DFT results

r²SCAN+rVV10 predicts that a surface O atom (bonded to Si, and to Si of the adsorbate; level with the adsorbate-free surface's top heavy atom) beside the adsorbed product of the step O-SiH2I* + O3 → O-SiHI(OOOH)* (earlier: SiH2I2 binds at O-H and loses I as HI) on α-cristobalite SiO2(101) with 4.9 single silanols per nm² (coverage 0.61 per nm²) (remark: the product may have lower forms) has a length of the O–Si bond of 1.62 angstrom and a d(O–Si_ads) of 1.61 angstrom.